DFT results

r2SCAN+rVV10//rev-vdW-DF2 gives CO adsorbed on Rh(111) (remark: the same calculation in rev-vdW-DF2 missed its lab check; the slab's lower magnetic state isn't used) an adsorption energy, with more negative values meaning stronger binding of -2.30 eV and a formation energy w.r.t. CH₄(g) + H₂O(g) + H₂(g) of 0.77 eV. r²SCAN gives Ta at the Σ5 (001) twist GB in bcc Mo (most energetically favourable site, 1 impurity atom per 0.99 nm²) a closest Ta-Mo separation at the solute atom of 2.71 Å, a Q_Bader(Ta solute) of 0.73 e and a V_Voronoi of the Ta solute of 17.8 Å³.